First-principles data

According to DFT-LDA, the ordered PbSe₀.₅Te₀.₅ (110) surface [P4mm, tetragonal] (6.3 Å thick) (remark: doubtful: it includes the strain energy of another functional's geometry) has a surface energy of 0.22 J/m².